First-principles data

B3LYP-D4/C-PCM with 12 explicit outer waters gives the [Cr(H2PO4)2(H2O)4]⁺ cation in water (octahedral, quartet, ligand bound by 2 phosphoryl O, protonated at phosphoryl O ×4; ligand, in any protonation state: phosphate) a mean bond length from Cr to the ligand's phosphoryl O of 1.950 Å, a mean bond length from Cr to water of 2.015 Å, a number of hydrogen bonds donated to the outer waters of 8 and a number of hydrogen bonds accepted from the outer waters of 5.